Formula  System  Method  Remark  Result
indium gallium oxide (amorphous, 1 In per 2 Ga)  Ga atom (neighbours O at 1.78, 1.84 and 1.85 Å; nearest metal In at 2.88 Å; 4.68 Å from the defect) with the most spin in its sphere at an O vacancy holding one H (charge 0; as H on metal; the missing O was bonded to 1 In and 2 Ga; nearest metals Ga at 1.6 Å, Ga at 1.7 Å, In at 2.9 Å, Ga at 3.1 Å and Ga at 3.2 Å)  HSE06 on r²SCAN geometries  a learned potential made the glass; this form is never the stable one in HSE06  s-orbital spin population in the atom's PAW sphere 0.084 electrons; p-orbital spin population in the atom's PAW sphere 0.121 electrons; d-orbital spin population in the atom's PAW sphere 0.013 electrons
amorphous In-Ga oxide (In:Ga = 3:1)  In atom (neighbours O at 2.11, 2.14, 2.16 and 2.21 Å; nearest metal In at 2.90 Å; 2.14 Å from the defect) with the most spin in its sphere at an O vacancy holding one H (charge 0; as H on metal; the missing O was bonded to 2 In and 1 Ga; nearest metals In at 2.0 Å, In at 2.1 Å, In at 3.4 Å, In at 3.5 Å and In at 3.7 Å)  r²SCAN  a learned potential made the glass; this form is never the stable one in HSE06  s-orbital spin population in the atom's PAW sphere 0.083 electrons; p-orbital spin population in the atom's PAW sphere 0.063 electrons; d-orbital spin population in the atom's PAW sphere 0.009 electrons
amorphous InGaZnO4 of low density (4.75 g/cm³)  O atom (neighbours Zn at 1.86 Å (which has 3 O), Zn at 1.95 Å (4 O), In at 2.05 Å (5 O); 2.68 Å from the defect) at interstitial H (charge 0; as H on metal; nearest metals Zn at 1.6 Å, In at 2.1 Å, Zn at 3.2 Å, In at 3.5 Å and Ga at 3.6 Å)  r²SCAN  a learned potential made the glass; the structure isn't a minimum in HSE06; this form is never the stable one in HSE06  s-orbital spin population in the atom's PAW sphere 0.003 electrons; p-orbital spin population in the atom's PAW sphere 0.130 electrons
amorphous Ga-Zn oxide (Ga:Zn = 5:1)  O atom (neighbours Ga at 1.84 Å (which has 3 O), Ga at 1.87 Å (4 O), Ga at 1.94 Å (5 O); 2.93 Å from the defect) at an O vacancy holding one H (charge 0; as H on metal; the missing O was bonded to 2 Ga and 1 Zn; nearest metals Ga at 1.7 Å, Ga at 1.8 Å, Zn at 2.4 Å, Ga at 2.9 Å and Ga at 3.1 Å)  HSE06 on r²SCAN geometries  a learned potential made the glass; this form is never the stable one in HSE06  s-orbital spin population in the atom's PAW sphere 0.005 electrons; p-orbital spin population in the atom's PAW sphere 0.054 electrons
indium zinc oxide (amorphous, 1 In per 5 Zn)  Zn atom (neighbours O at 1.93, 1.93, 2.03 and 2.04 Å; nearest metal Zn at 2.82 Å; 4.08 Å from the defect) at an O vacancy holding two H (charge +1; as two H on metals; the missing O was bonded to 4 Zn; nearest metals Zn at 1.8 Å, Zn at 1.9 Å, Zn at 2.3 Å, Zn at 2.4 Å and Zn at 3.1 Å)  r²SCAN  a learned potential made the glass; the structure isn't a minimum in HSE06; this form is never the stable one in HSE06  s-orbital spin population in the atom's PAW sphere -0.002 electrons; p-orbital spin population in the atom's PAW sphere 0.003 electrons; d-orbital spin population in the atom's PAW sphere 0.014 electrons
a-In–Ga–Zn–O with cation ratio In:Ga:Zn = 3:2:1  In atom (neighbours O at 2.06, 2.07, 2.10, 2.10 and 2.48 Å; nearest metal Ga at 3.02 Å; 2.33 Å from the defect) at an O vacancy (charge +1; the missing O was bonded to 3 In and 1 Ga; nearest metals Ga at 1.5 Å, In at 1.9 Å, In at 2.3 Å, In at 2.9 Å and Ga at 3.7 Å)  HSE06 on r²SCAN geometries  a learned potential made the glass; this form is never the stable one in HSE06  s-orbital spin population in the atom's PAW sphere -0.001 electrons; p-orbital spin population in the atom's PAW sphere 0.000 electrons; d-orbital spin population in the atom's PAW sphere 0.003 electrons
indium zinc oxide (amorphous, 1 In per 1 Zn)  Zn atom (neighbours O at 1.93, 1.99 and 1.99 Å; nearest metal Zn at 2.83 Å; 1.96 Å from the defect) at an O vacancy (charge +1; the missing O was bonded to 1 In and 2 Zn; nearest metals Zn at 1.7 Å, Zn at 2.0 Å, In at 2.4 Å, In at 3.4 Å and Zn at 3.6 Å)  LAK on r²SCAN geometries  a learned potential made the glass; the structure isn't a minimum in HSE06; it may ionize in a larger cell; this form is never the stable one in HSE06  s-orbital spin population in the atom's PAW sphere 0.039 electrons; p-orbital spin population in the atom's PAW sphere 0.046 electrons; d-orbital spin population in the atom's PAW sphere 0.009 electrons
a-In–Ga–Zn–O with cation ratio In:Ga:Zn = 2:3:1  In atom (neighbours O at 2.10, 2.12, 2.14, 2.17 and 2.23 Å; nearest metal Ga at 3.15 Å; 2.13 Å from the defect) at an O vacancy (charge +1; the missing O was bonded to 1 In and 2 Ga; nearest metals Ga at 1.7 Å, In at 2.1 Å, Ga at 2.3 Å, Ga at 3.2 Å and Ga at 3.7 Å)  HSE06 on r²SCAN geometries  a learned potential made the glass; this form is never the stable one in HSE06  s-orbital spin population in the atom's PAW sphere 0.014 electrons; p-orbital spin population in the atom's PAW sphere 0.016 electrons; d-orbital spin population in the atom's PAW sphere 0.009 electrons